## CoFeO2 [P21/m]
r2SCAN results
computed E$_g$ (direct): 0.77 eV

## TiV$_2$Cl$_6$ [C2/m]
r2SCAN+rVV10 results
magnetization M: 0.00 μB per atom

## ThVO$_4$ [I4$_1$/amd], element: Li
r2SCAN results
mean binding energy of lithium atoms occupying interstitial voids: 1.17 eV per atom
average open-circuit voltage (OCV) for Li insertion: 1.17 V
relative volume change on filling with lithium: 5.1 %
number of Li atoms inserted per formula unit: 1
ΔE vs. competing phases (Li-filled host): 220 meV atom⁻¹

## ThHfO4 [I41/a]
HSE06 results
cell volume per atom: 13.4 Å3/atom

## CsCrON [Imma]
PBE results
magnetization M: 0.00 μB per atom

## paraelectric antimony sulphoiodide [Pnma]
diffusion Monte Carlo on cohesion (with LDA's fixed nodes, against r2SCAN+rVV10) results
diffusion Monte Carlo correction to the cohesive energy: -0.21 eV per atom

## KYTe$_2$ [R$\bar{3}$m]
r2SCAN+rVV10 results
crystal density: 4.55 g cm⁻³
formation energy with respect to competing phases: -161 meV atom⁻¹
atomisation energy per atom: 4.23 eV per atom

## NaH$_2$SeI [Pmma]
diffusion Monte Carlo on cohesion (with LDA's fixed nodes) results
E$_{coh}$ (DMC): 2.54 eV per atom

## YbZrF6 [Fm-3m]
r2SCAN results
cell volume per atom: 19.9 Å3/atom

## LiCoPdF6 [P-31c]
r2SCAN results
computed E$_g$ (direct): 2.11 eV

## Th2Se3S [Pmc21]
r2SCAN+rVV10 results
crystal density: 8.27 g cm⁻³
formation energy with respect to competing phases: 4 meV atom⁻¹
atomisation energy per atom: 6.12 eV per atom

## LiCuTe [F-43m]
r2SCAN results
cell volume per atom: 18.9 Å3/atom

## FeInI$_4$Br [P1]
r2SCAN+U results
enthalpy of formation: -0.56 eV per atom

## ThIrAs [P63mc]
PBE results
computed electronic band gap: 0.00 eV

## LaMnNi4 [P-6m2]
r2SCAN results
cell volume per atom: 14.7 Å3/atom

## Fe$_5$B$_2$P [I4/mcm]
PBE results
crystal density: 7.21 g cm⁻³
formation energy with respect to competing phases: -1 meV atom⁻¹
atomisation energy per atom: 5.46 eV per atom
DOS(E$_F$): 0.88 per eV per atom

## KLi$_2$Bi [P6$_3$/mmc]
HSE06 results
computed E$_g$ (direct): 0.61 eV

## 3R-ZrCl2 [R3m]
HSE06 results
computed electronic band gap: 1.40 eV

## V$_2$WO$_8$ [C2]
HSE06 results
computed electronic band gap: 2.21 eV

## LaPd$_6$Pb [Fm$\bar{3}$m]
r2SCAN results
enthalpy of formation: -0.55 eV per atom

## Li$_3$CuO$_2$ [Ibam]
r2SCAN results
crystal density: 3.53 g cm⁻³
formation energy with respect to competing phases: 22 meV atom⁻¹
atomisation energy per atom: 4.01 eV per atom

## ordered Ga$_{0.8}$Al$_{0.2}$As [R3m]
r2SCAN results
cell volume per atom: 22.8 Å3/atom

## LiGdPd2S4 [P42/mmc]
r2SCAN results
cell volume per atom: 19.0 Å3/atom

## Li2NiO3 [C2/m]
r2SCAN results
crystal density: 4.24 g cm⁻³
formation energy with respect to competing phases: -81 meV atom⁻¹
atomisation energy per atom: 4.39 eV per atom

## dialuminum trisulfide [Cc]
r2SCAN results
cell volume per atom: 21.9 Å3/atom

## CaMg$_2$AlN$_3$ [P6$_3$mc]
r2SCAN results
enthalpy of formation: -1.11 eV per atom

## SrAgP [I4$_1$md]
HSE06 results
computed E$_g$ (direct): 0.86 eV

## Na4BaO3 [Imm2]
r2SCAN results
crystal density: 3.25 g cm⁻³
formation energy with respect to competing phases: 92 meV atom⁻¹
atomisation energy per atom: 3.47 eV per atom

## SrCoGe$_2$O$_6$ [P$\bar{3}$1m], double counting: following, kelvin: 600
PBEsol+DMFT at 600 K results
magnetic-ion PDOS normalized to the total DOS at the poorer DMFT gap edge (0 when the gap is absent or determined by a wide band): 38 %
mean long-time local moment on cobalt in dynamical mean-field theory: 2.9 μ_B

## GdRuC$_2$ [Cmcm]
r2SCAN results
crystal density: 8.89 g cm⁻³
formation energy with respect to competing phases: 32 meV atom⁻¹
atomisation energy per atom: 6.66 eV per atom
DOS(E$_F$): 0.47 per eV per atom

## ordered K$_{0.5}$Na$_{0.5}$NiO$_2$ [C2/m], start: r²SCAN
spin-polarised G0W0 from r2SCAN (with PBEsol+U's spin-orbit coupling added) results
r2SCAN+G0W0 band gap with SOC: 1.16 eV
CBM spin splitting (G0W0+SOC, r²SCAN starting point): 0.00 eV
E(lowest empty d) − E$_{CBM}$ (G₀W₀/r²SCAN + SOC): 0.00 eV

## Ca$_2$Pd$_9$B$_6$ [P6/mmm]
PBE results
cell volume per atom: 14.8 Å3/atom